We ran HSE06-D3(BJ)//r2SCAN+rVV10 with a ωB97M-V cluster correction on the ligand transfer F* + CCl4 → Cl* + CFCl3, which hands Cl to a top Si atom (originally bonded to 3 O and 1 F) on α-cristobalite SiO2(101) with 4.9 F per nm² (1.63 nm² cell) (remark: not checked against measurements) and found that its pre-reaction adsorption energy, negative for a bound state is -0.38 eV, its ΔE_rxn (separated reactants → separated products) is 0.27 eV, its energy of the adsorbed product state with respect to the separated reactants is -0.08 eV and its desorption energy of the gaseous reaction product is 0.35 eV.